TlVO3 (Pbcm): theory against experiment

Density
- calculated, DFT (PBE): 5.59 g/cm³
- calculated, hybrid DFT (HSE06): 5.73 g/cm³
- calculated, r2SCAN+U+rVV10: 6.25 g/cm³
- calculated, r2SCAN+rVV10: 6.25 g/cm³
- calculated, DFT (r2SCAN): 6.05 g/cm³
- calculated, DFT (PBEsol): 6.177 g/cm³
- calculated, r2SCAN+U: 6.04 g/cm³
- calculated, HSE06+D3: 5.87 g/cm³
- experiment: 6.09 g/cm³ (290 K)